DFT results

HfCrB4 (space group Cmmm) was studied in r²SCAN, where its crystal density equals 8.54 g/cm^3, its cohesive energy E_c equals 6.46 eV atom⁻¹ and its DOS(E_F) equals 0.24 per eV per atom.
Within r²SCAN, Ir7Gd2 (space group No. 166) is found to have a crystal density of 17.45 g/cm^3, a formation energy ΔE_cp relative to the most competing phases of 35 meV atom⁻¹, a cohesive energy E_c of 6.95 eV atom⁻¹ and a DOS(E_F) of 0.81 per eV per atom.